Calculations on the surface dissociation step CH3C(CH)CH3* + * → CH3C(C)CH3* + H* on Al/Co-terminated CoAl(110) with harmonic transition-state theory on r²SCAN+rVV10//rev-vdW-DF2 (remark: the same calculation in rev-vdW-DF2 missed its lab check on barriers; the slab's lower magnetic state isn't used) yield a log₁₀(k_−1/s⁻¹), reverse step, per site with θ = 1 for each reacting adsorbate, T = 300 °C of 4.4.
With ωB97M-V//ωB97X-D3(BJ), we obtain for the gas-phase dissociative ionization e⁻ + Hf(CH2SiMe3)Cl3 → HfCl3 + CH2SiMe3⁺ (rearranged) + 2 e⁻ (remark: not checked against measurements) a thermochemical onset at 0 K of 9.93 eV.
With HISS, we obtain for a Li-for-Ga substitution in monoclinic Ga2O3 (Ga sublattice position coordinated by 6 O atoms, mean separation 2.00 Å, total spin magnetization 1 μB (charge state -1), 0 μB (charge state -2), metastable state of the -1 defect) (remark: the host also self-traps holes; from an extrapolated curve; such barriers missed their lab check, and real ones can be far lower) a classical hole capture barrier at charge -2 from the configuration coordinate diagram of 0.13 eV.
Calculations on dissociative electron attachment to gas-phase TiH2Cl yielding Cl⁻ and TiH2 with PBE0-D3(BJ)//ωB97X-D3(BJ) (remark: not checked against measurements) yield a thermochemical onset at 0 K of 1.13 eV.
With transition-state theory on optB88-vdW//r²SCAN+rVV10, we obtain for the reaction MoOCl4 → MoOCl3* + Cl* on bare (010) surface plane of NiSi (Pnma indexing, shortest cell edge along b) (1.13 nm² periodic slab, gas held at 10 Pa) (remark: r2SCAN+rVV10 missed its lab check on sticking probabilities; a structure isn't fully relaxed; the path was followed in a higher electronic state; the product can fall back, so it assumes a further step that takes 1 s; the slab has a lower form) a log10 of the net rate per site in s⁻¹ at 150 °C, ignoring competing reactions of 4.2, a log10 of the net rate per site in s⁻¹ at 250 °C, ignoring competing reactions of 4.1, a log10 of the net rate per site in s⁻¹ at 350 °C, ignoring competing reactions of 3.8 and a log10 of the net rate per site in s⁻¹ at 450 °C, ignoring competing reactions of 3.4.
With HSE06, we obtain for C on N's site in Si2N2O (space group Cmc21) (in its lowest form at each charge) (remark: the supercell may bias an open shell's anisotropy; not checked against measurements) a (+1/0) charge transition level above the VBM at -1.5% hydrostatic volume change of 0.143 eV, a (+1/0) charge transition level above the VBM at +1.5% hydrostatic volume change of 0.078 eV, a CTL (+1/0) referenced to the valence band edge, -2% in-plane biaxial strain on (001) of 0.256 eV, a CTL (+1/0) referenced to the valence band edge, +2% in-plane biaxial strain on (001) of 0.034 eV, a defect level E(+1/0) − E_v, uniaxially stressed along [100] to -1% strain of 0.131 eV and a defect level E(+1/0) − E_v, uniaxially stressed along [100] to +1% strain of 0.090 eV.
With HSE06+rVV10 on r²SCAN+rVV10 geometries, we obtain for one Mo atom on free-standing monolayer 1T-HfSe2 with two Se vacancies, one in each face and as close as they can be (remark: the same calculation in r2SCAN+rVV10 missed its lab check; may not be converged; includes a lasting relaxation of the sheet; the empty opening is metastable) a transition-state energy for penetration relative to the free atom of -2.62 eV and an energy at the through-sheet saddle point with respect to an adatom on the defect-free sheet of 0.12 eV.
Calculations on interstitial Au in β-Si3N4 (space group P63/m) (net spin 1 μB at charge 0 and 0 μB at charge -1) with r2SCAN (remark: such values missed their lab check) yield a reorganization energy in charge state 0, from the optimized geometry of charge state -1 of 0.81 eV, a Huang–Rhys factor for lattice relaxation after the charge-state change -1 → 0, evaluated in charge state 0 of 12, an effective vibrational energy ħΩ of the charge 0 state along the 0/-1 configuration coordinate of 56 meV, a reorganization energy in charge state -1, from the optimized geometry of charge state 0 of 0.84 eV, a Huang–Rhys factor for lattice relaxation after the charge-state change 0 → -1, evaluated in charge state -1 of 13 and an effective vibrational energy ħΩ of the charge -1 state along the 0/-1 configuration coordinate of 58 meV.